Simulation summary

At the TASK level, an O vacancy with Mg in place of Hf beside it near the interface of amorphous HfO2 on amorphous In2O3 (0.0 Å into the amorphous HfO2 from interface 1) (remark: one site in one model; the same calculation in HSE06 missed its lab check) shows an E_t − E_v (+2/0), a-In2O3 of 0.34 eV.